Formula & Space group & System & Functional & Remark & Result \\
\hline
ScZr4 & C2/m & Nb-for-Zr substitution, site fraction 1/24 & MS-B86bl & - & N(E) within ~0.4 eV of E_F 1.430 states/eV per atom \\
Ti3VC2N2 & C2/m & (010) surface, 6.0 Å thick & HSE06 & doubtful: it includes the strain energy of another functional's geometry & γ_surf 3.03 J/m2 \\
PtNi3Cu2Al4 & P3m1 & (11-20) surface, 4.0 Å thick & r2SCAN & - & γ_surf 1.64 J/m2 \\
hexagonal elpasolite Cs2NaGaF6 & - & Sr-for-Cs substitution (19-fold site), site fraction 1/8 & r2SCAN & doubtful: two programs disagree under PBEsol & max. atomic spin moment m_s 0.223 μ_B \\
Hf2N & P-3m1 & (10-10) surface, 13.9 Å thick & HSE06 & - & calculated bandgap energy 0.00 eV \\
ScI3 & R-3 & - & HISS & - & calculated bandgap energy 3.65 eV \\
Cd6S5Se & C222 & neutral Cd vacancy (next to 4 S), 24-atom cell & WC & doubtful: the moment doesn't fit the electron count, so bands are partly filled on this k-mesh & cell spin magnetic moment 1.465 μ_B; max. atomic spin moment m_s 0.192 μ_B \\
Y4SeS3Te2 & C2 & - & PBEsol & - & isotropic aggregate V_P 4.210 km s⁻¹; S-wave velocity of the polycrystalline material 2.289 km s⁻¹; Debye temperature from elastic constants 245.8 K \\